First-principles data

When Pb substituting for Ge in GeCu2O4 in C2/c (1 in 4) is calculated with BEEF-vdW, the net spin moment of the cell is 0.001 μB and the largest spin moment on one atom is 0.563 μB. We ran PBEsol on the (11-20) surface of Au2AgInSb in P3m1 (4.3 Å film) and found that its density of states within about 0.2 eV of the Fermi level is 0.189 states/eV per atom. When Sn substituting for In in Sr2MgIn2 in P4/mbm (1 in 12) is calculated with r2SCAN+D3(BJ)+SOC (remark: doubtful: it includes the strain energy of another functional's geometry), the substitution energy is -0.55 eV. We ran r2SCAN+SOC on SrRhGa in No. 129 (remark: doubtful: it includes the strain energy of another functional's geometry) and found that its formation energy is -0.70 eV/atom. We ran HSE03 on the rock-salt ZnO(110) surface (9.1 Å film) and found that its electron affinity is 4.69 eV. Measurements on ZnO (P63mc) find an electron affinity of 4.2 eV (approximate value). When Ti substituting for Mo in scheelite-type BaMoO4 in I41/a (1 in 4) is calculated with HSE06, the substitution energy is 2.30 eV. When substitutional K on the Ba site (K_Ba) in BaCuP2O7 in No. 2 (1 in 4) is calculated with HSE12 (remark: doubtful), the computed widest gap near the Fermi level is 2.878 eV. When the neutral Li vacancy (V_Li) in Li2InAlSe4 in No. 121 (40-atom cell, from the pure elements) is calculated with r2SCAN, the formation energy is 3.49 eV.